Computed values

Formula; Space group; System; Functional; Remark; Result
dissociation step *Mo(C6H6)(CO)2 → *Mo(C6H6)(CO) + *CO on the (110) facet of Mo; -; -; r2SCAN+rVV10//rev-vdW-DF2; "the same calculation in rev-vdW-DF2 missed its lab check; the saddle has no imaginary mode on a rigid slab; the barrier may be too low, as DFT didn't follow the whole path"; activation barrier from the adsorbed reactant 0.63 eV
wurtzite ZnO; P63mc; Sb on Zn's site, in its lowest form at each charge; r2SCAN; not checked against measurements; "transition level above valence band (+3/+1) 0.54 eV; pressure coefficient of the transition level's height above the valence band (+3/+1) -27 meV/GPa; pressure coefficient of the transition level's depth below the conduction band (+3/+1) 37 meV/GPa"